Calculated properties

Crystal & Space group & Case & Theory & Result \\
\hline
C$_{14}$H$_4$S$_{12}$ & P-1, triclinic & - & r2SCAN+D3(BJ) & longest C–X distance (X = first-shell neighbor) 1.354 Å \\
C$_6$H$_8$N$_2$O$_2$ & P2$_1$/c, monoclinic & P = 4.5 GPa & r2SCAN+D3(BJ) & longest C–X distance (X = first-shell neighbor) 1.468 Å; (V − V$_0$)/V$_0$ -15.58 % \\
C$_3$H$_6$N$_8$ & P-1, triclinic & P = 2 GPa & r2SCAN+D3(BJ) & longest C–X distance (X = first-shell neighbor) 1.386 Å; (V − V$_0$)/V$_0$ -7.068 % \\
C2H6Se6 & P21/c & -1% uniaxial strain along [010] & HSE06+D3 & longest C–X distance (X = first-shell neighbor) 1.462 Å; average strain perpendicular to the loading direction 0.496 % \\
C$_4$H$_{10}$N$_2$O$_4$ & P2$_1$2$_1$2$_1$, orthorhombic & P = 4 GPa & r2SCAN+D3(BJ) & longest C–X distance (X = first-shell neighbor) 1.319 Å; (V − V$_0$)/V$_0$ -10.29 % \\
C$_{12}$H$_{12}$S$_4$ & P2$_1$/c, monoclinic & P = 2 GPa & r2SCAN+D3(BJ) & longest C–X distance (X = first-shell neighbor) 1.490 Å; (V − V$_0$)/V$_0$ -9.533 % \\
Zr$_6$CN$_4$O & C2, monoclinic & (001)-plane biaxial strain: -1.5% & r2SCAN & longest C–X distance (X = first-shell neighbor) 2.269 Å; strain along the (001) plane normal 1.156 % \\
CBr$_2$Se$_4$ & Pna2$_1$, orthorhombic & P = 0.5 GPa & r2SCAN+D3(BJ) & longest C–X distance (X = first-shell neighbor) 1.853 Å; (V − V$_0$)/V$_0$ -3.443 % \\
C2N2Te3 & Pnma & at 0.5 GPa & r2SCAN+rVV10 & longest C–X distance (X = first-shell neighbor) 1.164 Å; (V − V$_0$)/V$_0$ -3.353 % \\
C22H10Cl4N2 & P-1 & at 6 GPa & HSE06+D3 & longest C–X distance (X = first-shell neighbor) 1.423 Å; (V − V$_0$)/V$_0$ -22.73 % \\
V2Cr2C3 & C2/m & +0.5% biaxial strain in the (001) plane & r2SCAN & longest C–X distance (X = first-shell neighbor) 2.070 Å; strain along the (001) plane normal -0.257 % \\
C$_4$H$_2$N$_{10}$O$_7$ & Pc, monoclinic & P = 3 GPa & rVV10 & longest C–X distance (X = first-shell neighbor) 1.444 Å; (V − V$_0$)/V$_0$ -10.61 % \\